First-principles data

MgZnSn2Sb4 (space group I-4), at 4.5 GPa; PET-OMat-S (machine-learned potential) (remark: without LO-TO splitting); top zone-centre optical mode: 299 1/cm
Sn3STe5 (space group R3, no. 146); TASK; near-Fermi-level density of states (DOS, window half-width ≈ 0.4 eV): 0.481 states/eV per atom